According to r2SCAN with HSE06 band edges, interstitial hydrogen in YAg₂GaS₄ in P1, triclinic (in the growth that favours it most) has a charge-state +1 formation energy (E_F at the VB maximum) of 0.18 eV and a charge-state -1 formation energy (E_F at the VB maximum) of 2.73 eV.